{"compound": "Cd2ZnS3", "space_group": "Pmn2_1, no. 31", "system": "(100) surface, 8.0 Å film", "method": "Stillinger-Weber (force field)", "E_surf [J/m^2]": 0.98}
{"compound": "Ta10W", "space_group": "C2/m", "system": "(001) surface, 6.2 Å film", "method": "r2SCAN+D3(BJ)-ATM", "remark": "doubtful: it includes the strain energy of another functional's geometry", "E_surf [J/m^2]": 3.29}
{"compound": "CuAl2-type Ta2Ni", "space_group": "I4/mcm", "system": "Li substituting for Ni, 12.5% Li", "method": "MN15-L", "N(E) within ~0.4 eV of EF [states/eV per atom]": 0.921}
{"compound": "ordered Sn0.5Si2.5N4", "space_group": "Pm, no. 6", "system": "neutral silicon vacancy (V_Si) (site 2 of 5), 28-atom cell", "method": "DD-r2SCANH", "theoretical maximum gap around the Fermi energy [eV]": 3.858, "theoretical energy of the lowest unoccupied state relative to the highest occupied state [eV]": 3.858}
{"compound": "hexagonal CoS", "system": "(10-10) surface, 5.7 Å film", "method": "HSE06 hybrid DFT", "electron work function [eV]": 5.57, "expt.": "CoS (P63/mmc): work function 4.21 eV (powder, UPS)"}
{"compound": "Na3Mn2SbO6", "space_group": "C2/m", "method": "r2SCAN meta-GGA", "maximum atom-resolved spin moment [μB]": 4.380}
{"compound": "Ba2GaBi5", "space_group": "I4mm, no. 107", "system": "aluminum on the gallium site (Al_Ga), 1 in 4", "method": "HSE06 hybrid DFT", "remark": "doubtful", "N(E) within ~0.4 eV of EF [states/eV per atom]": 0.439}
{"compound": "MgIn2", "space_group": "Cm, no. 8", "system": "(010) surface, 8.4 Å film", "method": "WC", "remark": "doubtful", "N(E) within ~0.2 eV of EF [states/eV per atom]": 0.410}
{"compound": "In6Te4SeS3", "space_group": "P1, no. 1", "method": "r2SCAN meta-GGA", "volume [A^3/atom]": 27.2}
{"compound": "ZrSnS2Se2", "space_group": "Cm, no. 8", "method": "r2SCAN+D3(BJ)", "formation enthalpy [eV/atom]": -1.05}
{"compound": "FeAsTe", "space_group": "P2_1/c, no. 14", "system": "(110) surface, 8.2 Å film", "method": "r2SCAN meta-GGA", "E_vac − E_CBM [eV]": 4.66}
{"compound": "La4Ni3O8", "space_group": "I4/mmm, no. 139", "system": "titanium on the nickel site (Ti_Ni) (site 1 of 2), 1 in 6", "method": "r2SCAN meta-GGA", "lattice parameter a [Å]": 3.990, "c-axis length [Å]": 26.25, "average nearest-neighbor distance at the 4-coordinate dopant site [Å]": 1.942, "volume change per atom [%]": 2.794}